| Compound | Space group | System | experimental value | Method | Remark | Total (electronic + ionic) dielectric constant |
|---|---|---|---|---|---|---|
| MgSc2GeO6 | P21/c | at 5 GPa | - | r2SCAN | - | 18.9 |
| Zn2SeS | P3m1 | - | - | PBEsol | - | 9.5 |
| Hf₂ZrTiO₈ | Cmmm | under biaxial strain of -1.2% in the (010) plane | - | PBEsol | - | 46.0 |
| InAlN2 | P3m1 | +3% uniaxial strain along [0001], other dimensions held | - | PBE | doubtful | 12.6 |
| GaAl₃N₄ | Pm | under biaxial strain of +1% in the (010) plane | - | r2SCAN | - | 8.7 |
| YAlO₃ | R3̄c | +1% (0001) biaxial strain, out-of-plane dimension fixed | unstrained YAlO3 (Pnma): static permittivity = 15.7 (at microwave frequency) | PBEsol | - | 70.2 |
| In₂GaAlO₆ | P6̄m2 | +0.75% strain applied along the [0001] axis | - | PBEsol | - | 11.5 |
| tetragonal CsAuCl₃ perovskite | - | +1.6% strain applied along the [001] axis | - | PBEsol | doubtful | 18.1 |
| MgS | P63mc | +1% biaxial strain in the (0001) plane | unstrained MgS (rock salt, Fm-3m): static permittivity = 11 | PBEsol | - | 6.8 |
| low cristobalite (SiO₂) | - | - | static permittivity = 3.81 (cristobalite, ceramic, microwave frequency) | LDA | - | 4.1 |
| Zn₃SSe₂ | P3m1 | +1% strain applied along the [11̄00] axis | - | PBEsol | doubtful | 10.0 |
| Ga₃InN₄ | Cm | - | - | PBE | doubtful | 12.2 |
| HfO2 | P42/nmc | at 8 GPa | HfO2 (phase not stated): static permittivity = 25 (gate dielectric) | LDA | - | 35.4 |
| In3AlGa2P6 | P31m | +2% biaxial strain in the (0001) plane, other dimensions held | - | PBEsol | doubtful | 13.2 |
| Pd3P2S8 | P-3m1 | -1.5% biaxial strain in the (0001) plane | - | PBE+D3(BJ) | - | 8.4 |
| Y₂InN₃ | P3̄m1 | constrained to the Sc₂InN₃ lattice | - | PBEsol | - | 29.3 |
| H2CdO2 | P-3m1 | -1.5% uniaxial strain along [0001], other dimensions held | - | PBE+D3(BJ) | - | 8.2 |
| zinc blende AgI | - | under biaxial strain of -1.5% in the (001) plane | unstrained AgI (zinc blende, F-43m): static permittivity = 7 | PBE | - | 7.4 |
| wurtzite GaP | P63mc | +5.4% shear strain between [0001] and [11-20] | unstrained GaP (zinc blende, F-43m): static permittivity = 11.11 (300 K) | PBEsol | doubtful | 12.4 |
| Ba₂ScTaO₆ | Pmm2 | -3% (010) biaxial strain, out-of-plane dimension fixed | - | PBEsol | doubtful | 47.1 |
| Cu₃TeS₃Cl | R3m | -2.4% (101̄0) biaxial strain, out-of-plane dimension fixed | - | PBE | doubtful | 13.4 |
| layered α-LiAlO₂ | - | under biaxial strain of -0.5% in the (112̄0) plane | - | LDA | - | 10.5 |
| Ga5YN6 | P3m1 | - | - | PBE | - | 12.4 |
| MgZn₃O₄ | P3m1 | -1% strain applied along the [0001] axis | - | PBEsol | doubtful | 8.7 |